{"compound": "cubic hafnium pyrovanadate", "space_group": "Pa-3, no. 205", "system": "In-on-vanadium substitution, 1 in 8", "method": "PBEsol+U", "cell spin magnetic moment [μB]": 2.001, "highest spin moment of any atom [μB]": 0.404}
{"compound": "CsNaSb", "space_group": "I4/mmm, no. 139", "method": "PET-MAD-S 1.6 (machine-learned potential)", "mean atomic volume [Å^3/atom]": 42}
{"compound": "In5Ga3Te2Se6", "space_group": "Cm, no. 8", "system": "two-dimensional crystal, 1 layer", "method": "rVV10", "formation energy [eV per atom]": -0.4}
{"compound": "VFe2Pt2", "system": "slab model of the (001) surface, about 8 Å thick ({110} on the underlying tetragonal axes), with Pd for the outermost Pt", "method": "PBEsol", "remark": "doubtful", "average nearest-neighbor distance [angstrom]": 2.532, "vertical distance between the top and bottom atoms [angstrom]": 7.478, "nearest-neighbour separation between a substitutional atom and the host film [angstrom]": 2.581}